r2SCAN predicts that a defect pair of a selenium atom occupying a sulfur lattice site and the sulfur vacancy (Se_S–V_S) in 2H-MoS2 (2H polytype, experimental lattice constants, charge state 0) (remark: such values missed their lab check, which had only other elements) has an initial-state Mo 3d binding-energy shift from the perfect crystal (one atom 1.9 Å from the defect's centre) of -0.10 eV, an initial-state S 2p binding-energy shift from the perfect crystal (mean over 2 atoms 2.7 Å from the defect's centre) of 0.01 eV, an initial-state Mo 3d binding-energy shift from the perfect crystal (mean over 2 atoms 2.9 Å from the defect's centre) of -0.04 eV, an initial-state S 2p binding-energy shift from the perfect crystal (one atom 3.5 Å from the defect's centre) of 0.05 eV, an initial-state S 2p binding-energy shift from the perfect crystal (one atom 3.6 Å from the defect's centre) of -0.12 eV and an initial-state Mo 3d binding-energy shift from the perfect crystal (one atom 3.6 Å from the defect's centre) of -0.04 eV.